First-principles data

1. film of trigonal Cs2PtC2(10-10) on tetragonal Cu2ZnSnS4(100): r2SCAN+rVV10 with HSE06 band edges VBO (Cs2PtC2 relative to Cu2ZnSnS4) 1.84 eV, CBO (Cs2PtC2 relative to Cu2ZnSnS4) 2.02 eV
2. film of cubic TiPtGe(110) on cubic InP(110): r2SCAN+rVV10 with HSE06 band edges VBO (TiPtGe relative to InP) 0.924 eV, CBO (TiPtGe relative to InP) 1.05 eV
3. Fm-3m CsH(110) on Fm-3m CaF2(110), fit 2: r2SCAN+rVV10 with HSE06 band edges VBO (CsH relative to CaF2) 5.33 eV, CBO (CsH relative to CaF2) -0.945 eV
4. film of rhombohedral RbIO3(11-20) on SiC(100) [F-43m], coincidence cell 2: r2SCAN+rVV10 with HSE06 band edges VBO (RbIO3 relative to SiC) -1.07 eV, CBO (RbIO3 relative to SiC) 0.296 eV